Simulation summary

Compound  Space group  Method  Lowest optical phonon at the zone centre (negative if imaginary) [cm⁻¹]
Co5Cr  #65  MACE-MPA-0 (machine-learned potential)  150.7
calcium orthosilicate (Ca2SiO4)  #11  MACE-MPA-0+D3(BJ) (machine-learned potential)  -30.22
AuCs5As2  #166  r2SCAN  28.65
C3H5Br5NNb  #33  PET-MAD-S 1.6+D3(BJ) (machine-learned potential)  14.90
ReCr5  Cmmm  SevenNet-l3i5 (machine-learned potential)  105.5
Bi2GaMgPd8Mn4  #12  MACE-MPA-0 (machine-learned potential)  45.79
Re5Sc  #12  MACE-MPA-0 (machine-learned potential)  44.61
La2S2Se  R-3m  rev-vdW-DF2  52.23